Calculated properties

InPdZrSc (P4mm) by r²SCAN → calculated band gap 0.0 eV
SnGeO₃ (P2₁/c) by r²SCAN+rVV10 → calculated band gap 2.2 eV
MoW₂Se₂S₄ (P3m1) by HSE → calculated band gap 1.4 eV
PuO₂H₂Br (P2₁/m) by HSE → calculated band gap 3.3 eV